[LAK on r²SCAN geometries] non-crystalline Ga-Zn oxide of metal composition Ga:Zn = 1:2, Ga atom (neighbours O at 1.81, 1.82, 1.89 and 1.94 Å; nearest metal Zn at 2.86 Å; 3.39 Å from the defect) at an O vacancy holding one H (charge 0; as H on metal; the missing O was bonded to 2 Ga and 1 Zn; nearest metals Zn at 1.6 Å, Ga at 2.0 Å, Ga at 2.6 Å, Ga at 3.2 Å and Zn at 3.2 Å) (remark: not checked against measurements; a learned potential made the glass; it may ionize in a larger cell; the isotropic part lacks core polarization; this form is never the stable one in HSE06): isotropic ⁶⁹Ga hyperfine coupling = 62.7 MHz, principal ⁶⁹Ga hyperfine value (smallest in size) = 59.7 MHz, principal ⁶⁹Ga hyperfine value (middle in size) = 60.2 MHz, principal ⁶⁹Ga hyperfine value (largest in size) = 68.2 MHz
[LAK on r²SCAN geometries] underdense amorphous InGaZnO4 of density 5.24 g/cm³, Ga atom (neighbours O at 1.83, 1.89, 1.97, 1.99 and 2.02 Å; nearest metal Ga at 2.81 Å; 6.76 Å from the defect) at an O vacancy holding one H (charge 0; as H on metal; the missing O was bonded to 2 Ga and 1 Zn; nearest metals Zn at 1.8 Å, Ga at 2.0 Å, Ga at 2.8 Å, Ga at 3.7 Å and Ga at 4.0 Å) (remark: not checked against measurements; a learned potential made the glass; the isotropic part lacks core polarization; this form is never the stable one in HSE06): isotropic ⁶⁹Ga hyperfine coupling = 53.6 MHz, principal ⁶⁹Ga hyperfine value (smallest in size) = 51.2 MHz, principal ⁶⁹Ga hyperfine value (middle in size) = 52.2 MHz, principal ⁶⁹Ga hyperfine value (largest in size) = 57.5 MHz
[HSE06 on r²SCAN geometries] amorphous multicomponent oxide with In, Ga and Zn cations in a mole ratio of 3:2:1, Ga atom (neighbours O at 1.92, 1.92, 1.93, 1.94 and 2.02 Å; nearest metal Zn at 3.11 Å; 4.55 Å from the defect) at an O vacancy with one H 2.8 Å away (charge 0; as H on metal; the missing O was bonded to 1 In, 1 Ga and 2 Zn; the metals nearest to the vacant site are Ga at 2.0 Å, In at 2.0 Å, Zn at 2.2 Å, Zn at 2.5 Å and In at 3.6 Å) (remark: not checked against measurements; a learned potential made the glass; it may ionize in a larger cell; this method's Ga and In couplings were 30 to 70% too small in two measured radicals; the isotropic part lacks core polarization; this form is never the stable one in HSE06): isotropic ⁶⁹Ga hyperfine coupling = 102 MHz, principal ⁶⁹Ga hyperfine value (smallest in size) = 97.0 MHz, principal ⁶⁹Ga hyperfine value (middle in size) = 98.0 MHz, principal ⁶⁹Ga hyperfine value (largest in size) = 111 MHz
[LAK on r²SCAN geometries] Ga2O3 in the amorphous phase, Ga atom (neighbours O at 1.85, 1.87, 1.88 and 1.88 Å; nearest metal Ga at 2.81 Å; 3.2 Å from the defect) at an O vacancy holding one H (charge 0; as H on metal; the missing O was bonded to 3 Ga; nearest metals Ga at 1.9 Å, Ga at 2.2 Å, Ga at 2.3 Å, Ga at 3.0 Å and Ga at 3.5 Å) (remark: not checked against measurements; a learned potential made the glass; the isotropic part lacks core polarization; this form is never the stable one in HSE06): isotropic ⁶⁹Ga hyperfine coupling = 23.1 MHz, principal ⁶⁹Ga hyperfine value (smallest in size) = 19.7 MHz, principal ⁶⁹Ga hyperfine value (middle in size) = 20.3 MHz, principal ⁶⁹Ga hyperfine value (largest in size) = 29.1 MHz
[r2SCAN meta-GGA] non-crystalline Ga-Zn oxide of metal composition Ga:Zn = 1:1, Ga atom (neighbours O at 1.83, 1.85, 1.93, 1.99 and 2.18 Å; nearest metal Zn at 2.94 Å; 4.87 Å from the defect) at an O vacancy holding one H (charge 0; as H on metal; the missing O was bonded to 3 Ga; nearest metals Ga at 1.9 Å, Ga at 2.0 Å, Ga at 2.4 Å, Zn at 2.9 Å and Zn at 3.4 Å) (remark: not checked against measurements; a learned potential made the glass; it may ionize in a larger cell; this method's Ga and In couplings were 30 to 70% too small in two measured radicals; the isotropic part lacks core polarization; this form is never the stable one in HSE06): isotropic ⁶⁹Ga hyperfine coupling = 90.6 MHz, principal ⁶⁹Ga hyperfine value (smallest in size) = 89.7 MHz, principal ⁶⁹Ga hyperfine value (middle in size) = 90.0 MHz, principal ⁶⁹Ga hyperfine value (largest in size) = 92.0 MHz
[HSE06 on r²SCAN geometries] amorphous multicomponent oxide with In, Ga and Zn cations in a mole ratio of 1:1:2, Ga atom (neighbours O at 1.81, 1.82 and 1.86 Å; nearest metal Ga at 2.85 Å; 1.98 Å from the defect) with the most spin in its sphere at an O vacancy with one H 3.4 Å away (charge 0; as H on metal; the missing O was bonded to 2 Ga and 1 Zn; the metals nearest to the vacant site are Ga at 1.3 Å, Ga at 2.0 Å, Zn at 2.6 Å, Zn at 3.1 Å and Zn at 3.4 Å) (remark: not checked against measurements; a learned potential made the glass; this method's Ga and In couplings were 30 to 70% too small in two measured radicals; the isotropic part lacks core polarization; this form is never the stable one in HSE06): isotropic ⁶⁹Ga hyperfine coupling = 1080 MHz, principal ⁶⁹Ga hyperfine value (smallest in size) = 1012 MHz, principal ⁶⁹Ga hyperfine value (middle in size) = 1015 MHz, principal ⁶⁹Ga hyperfine value (largest in size) = 1215 MHz
[LAK on r²SCAN geometries] non-crystalline In-Ga oxide of metal composition In:Ga = 1:5, Ga atom (neighbours O at 1.79, 1.88 and 1.90 Å; nearest metal Ga at 2.96 Å; 2.49 Å from the defect) with the most spin in its sphere at an O vacancy holding one H (charge 0; as H on metal; the missing O was bonded to 4 Ga; nearest metals Ga at 1.9 Å, Ga at 2.1 Å, Ga at 2.5 Å, Ga at 2.5 Å and Ga at 2.6 Å) (remark: not checked against measurements; a learned potential made the glass; it may ionize in a larger cell; the isotropic part lacks core polarization; this form is never the stable one in HSE06): isotropic ⁶⁹Ga hyperfine coupling = 2574 MHz, principal ⁶⁹Ga hyperfine value (smallest in size) = 2493 MHz, principal ⁶⁹Ga hyperfine value (middle in size) = 2496 MHz, principal ⁶⁹Ga hyperfine value (largest in size) = 2733 MHz
[LAK on r²SCAN geometries] non-crystalline Ga-Zn oxide of metal composition Ga:Zn = 2:1, Ga atom (neighbours O at 1.84, 1.89 and 2.14 Å; H at 1.80 Å; nearest metal Zn at 2.70 Å; 1.8 Å from the defect) with the most spin in its sphere at an O vacancy holding one H (charge 0; as H on metal; the missing O was bonded to 2 Ga and 1 Zn; nearest metals Ga at 1.8 Å, Zn at 2.0 Å, Ga at 2.4 Å, Ga at 2.6 Å and Zn at 3.2 Å) (remark: not checked against measurements; a learned potential made the glass; it may ionize in a larger cell; the isotropic part lacks core polarization; this form is never the stable one in HSE06): isotropic ⁶⁹Ga hyperfine coupling = 2492 MHz, principal ⁶⁹Ga hyperfine value (smallest in size) = 2419 MHz, principal ⁶⁹Ga hyperfine value (middle in size) = 2427 MHz, principal ⁶⁹Ga hyperfine value (largest in size) = 2630 MHz
[HSE06 on r²SCAN geometries] non-crystalline Ga-Zn oxide of metal composition Ga:Zn = 1:5, Ga atom (neighbours O at 1.83, 1.85 and 1.86 Å; nearest metal Zn at 2.70 Å; 1.56 Å from the defect) with the most spin in its sphere at an O vacancy with one H 3.4 Å away (charge 0; as H on metal; the missing O was bonded to 1 Ga and 3 Zn; the metals nearest to the vacant site are Ga at 1.6 Å, Zn at 1.9 Å, Zn at 2.4 Å, Zn at 2.5 Å and Zn at 3.3 Å) (remark: not checked against measurements; a learned potential made the glass; the structure isn't a minimum in HSE06; this method's Ga and In couplings were 30 to 70% too small in two measured radicals; the isotropic part lacks core polarization; this form is never the stable one in HSE06): isotropic ⁶⁹Ga hyperfine coupling = 1296 MHz, principal ⁶⁹Ga hyperfine value (smallest in size) = 1218 MHz, principal ⁶⁹Ga hyperfine value (middle in size) = 1223 MHz, principal ⁶⁹Ga hyperfine value (largest in size) = 1446 MHz